Computed values

Compound	Space group	System	Theory	Work function φ [eV]	experiment
Ir4Ni(10-11) surface	R-3m, no. 166	9.3 Å film	DFT-r2SCAN	5.2	-
Ta4WMo5(110) surface	P4/mmm, no. 123	4.5 Å film	DFT-PBEsol	4.6	-
WPd3(100) surface	I4/mmm, no. 139	3.8 Å film	DFT-r2SCAN	5.1	-
CrAu8(100) surface	I4/mmm, no. 139	8.6 Å film	DFT-HSE06	4.9	-
Nb2WMo	-	film, in (110) orientation,, about 9 Å thick, with Ta for the outermost Mo	DFT-HSE06	4.8	-
AlB2-type TaB2(11-20) surface	P6/mmm, no. 191	6.2 Å film	BLYP	4.5	TaB2 (P6/mmm): work function 4.06 eV (extrapolated to 0 K from linear high-temperature dependence)
Mg5LaAg4	P4/mmm	(101) surface, 9.7 Å film	OFR2	3.6	-
W4Cr5	I4/mmm	(110) surface, 12.6 Å film	r²SCAN+rVV10	5.0	-
Sc2Cu2In	P4/mbm	(100) surface, 10.7 Å film	DFT-r2SCAN	3.5	-
V2Pd(100) surface	P4/nmm, no. 129	7.4 Å film	DFT-PBEsol	4.1	-
Pd2InAl(110) surface	P4/mmm, no. 123	8.6 Å film	DFT-PBEsol	4.7	-
Sc2VC2(010) surface	C2/c, no. 15	4.8 Å film	DFT-PBEsol	2.9	-